First-principles data

1. rhombohedral ZrS₂ (zirconium sulfide) [R-3m], free-standing 2D crystal, 5 layers thick: HSE06+D3 calculated smallest direct gap 2.574 eV
2. monoclinic CuSO₄ [P2₁/m], free-standing 2D crystal, 1L: r2SCAN+D4 (remark: not the ground state; doubtful) hole mass (harmonic mean over directions) 3.504 m_e
3. tetragonal ordered In₀.₂₅Ga₀.₅Al₀.₂₅P [P-42m]: MACE-MPA-0 (machine-learned potential) volume 22.3 Å³/atom
4. hexagonal ordered WSe₀.₅Te₁.₅ [P-6m2], neutral Se_{W} center (site 3 of 3), supercell of 48 atoms: r2SCAN+rVV10 mean outward shift of the defect site's first shell of neighbours 0.310 Å, largest shift of a host atom 0.538 Å